Simulation summary

1. PtFe3(0001) surface (space group P6_3/mmc), 14.9 Å thick film: DFT (r2SCAN) net moment 2.3 μB per atom
2. NiAgK2Br6 (space group R-3): DFT (PBEsol) net moment 0.1 μB per atom
3. Fe3Si4(010) surface (space group C2/m), 7.2 Å thick film: r2SCAN+rVV10 net moment 0.9 μB per atom
4. Co3Si (space group I4/mcm), (101) surface, 8.0 Å film: HSEsol net moment 1.3 μB per atom
5. NiMnLa2O6(010) surface (space group P2_1/c), 10.8 Å thick film: HSEsol net moment 0.5 μB per atom
6. NiUSr2O6 (space group Fm-3m): hybrid DFT (HSE06) net moment 0.2 μB per atom
7. Co2Fe2NbZr (space group Imm2): DFT (PBEsol) (remark: doubtful) net moment 0.5 μB per atom
8. Ni8Ti(101) surface (space group I4/mmm), 12.7 Å thick film: DFT (r2SCAN) net moment 0.4 μB per atom
9. TaNb2Co9 (space group R-3m), (0001) surface, 12.3 Å film: DFT (r2SCAN) net moment 0.5 μB per atom
10. La6IrRhO14 (space group C2/m): DFT-LDA net moment 0.1 μB per atom
11. TaCrC2 (space group P4/mmm): hybrid DFT (HSE06) net moment 0.7 μB per atom
12. Ni3CoFe(100) surface (space group I4mm), 3.7 Å thick film: DFT (r2SCAN) net moment 1.5 μB per atom
13. MnFe2GeN(100) surface (space group I4/mcm), 7.7 Å thick film: DFT (PBEsol) (remark: not the ground state; doubtful) net moment 0.5 μB per atom
14. Fe2Co2Ni (space group R3m): OFR2 net moment 1.8 μB per atom
15. IrNi4 (space group I4/m), (110) surface, 11.9 Å film: hybrid DFT (HSE06) net moment 0.9 μB per atom
16. RhCo2Al3 (space group P4/mmm), (110) surface, 6.1 Å film: DFT (r2SCAN) (remark: doubtful) net moment 0.2 μB per atom
17. NiVSi(010) surface (space group Pnma), 7.0 Å thick film: BEEF-vdW net moment 0.3 μB per atom
18. CuRh3Fe2(10-10) surface (space group P-3m1), 3.6 Å thick film: DFT (PBEsol) (remark: doubtful: the cell's symmetry or starting geometry may have kept it from a lower structure) net moment 1.5 μB per atom
19. PtTmP (space group P-6m2): DFT-LDA net moment 0.5 μB per atom
20. NiPdCo4(11-20) surface (space group P-6m2), 7.6 Å thick film: BEEF-vdW net moment 1.3 μB per atom
21. GeTiTe3 (space group R-3): r2SCAN+D3(BJ) net moment 0.1 μB per atom
22. NiCo3(100) surface (space group I4/mmm), 5.2 Å thick film: DFT (r2SCAN) net moment 1.7 μB per atom
23. Mn7As2P2 (space group Amm2): DFT (r2SCAN) net moment 1.8 μB per atom
24. USb(001) surface (space group Fm-3m), 9.1 Å thick film: DFT (PBEsol) net moment 1.3 μB per atom